Calculated properties

According to DFT (r2SCAN), cubic Hf3ScN4 [Pm-3m] has a reflectance contrast between polarisations at 555 nm of 0 points.
At the Boltzmann equation in the hybrid HSE06, with Zn's mass set to 24.3 level, cubic ZnMg3O4 [Pm-3m] (temperature: 300, grain: 20, mass of: Zn, mass: 24.3) shows a proportion of lattice thermal conductivity due to interband phonon tunnelling at 300 K (Boltzmann transport, HSE06, modified mass for one element) of 2.66 %, a four-phonon scattering fraction for heat-carrying phonons at 300 K (BTE, HSE06, one element's mass changed) of 9.7 %, a Λ_50% of κ_L accumulation (300 K, BTE, HSE06, one element's mass changed) of 59.7 nm, a κ_L along a at 300 K (HSE06 BTE, one element's mass changed) of 38.64 W m⁻¹ K⁻¹, a κ_ph,b (300 K, HSE06 BTE, modified mass for one atomic species) of 38.64 W m⁻¹ K⁻¹ and a c-axis κ_L at 300 K (HSE06, phonon BTE, one element's mass modified) of 38.64 W m⁻¹ K⁻¹.
At the r2SCAN+rVV10 level, triclinic Ge4TeS3 [P-1] shows a G-modulus of 18 GPa and an elastic modulus of 44 GPa.
According to DFT (r2SCAN), Ba2SrMoO6 [P21/c] has a ΔE_f of -2.87 eV atom⁻¹.
According to r2SCAN+rVV10, tetragonal Pd21Ge8 [I41/a] has a mean atomic volume of 14.8 A^3/atom.
According to DFT (r2SCAN), the (11-23) surface plane of rhombohedral BiLa3O6 [R-3] has a surface energy γ of 0.74 J/m^2.
At the DFT (r2SCAN) level, the (11-1) surface of CuSn2As3 [Cc] shows a surface energy γ of 0.60 J/m^2.
At the DFT (r2SCAN) level, tetragonal ZnFe9Ge2 [I4/mmm] shows a theoretical density of 8.16 g cm⁻³, an energy above the lowest-energy combination of other phases of 51 meV atom⁻¹, an energy of cohesion of 4.28 eV atom⁻¹ and a density of states at the Fermi energy of 0.50 per eV per atom.